Simulation summary

According to r²SCAN, Zr6NiGa2 (P-62m) (at 4 GPa) has a cell volume per atom of 19.3 Å3/atom.